When a surface O atom (bonded to Si, and to V of the adsorbate; 0.4 Å below the adsorbate-free surface's top heavy atom) beside the adsorbed product of the step O-H* + VCl4 → O-VCl3* + HCl on α-cristobalite SiO2(101) surface with 4.9 single silanol groups per nm² (θ = 0.61 nm⁻²) is calculated with r²SCAN+rVV10 (remark: the product may have lower forms), the O-Si bond distance is 1.64 Å and the interatomic distance of the O-V bond (substrate to adsorbate) is 1.73 Å.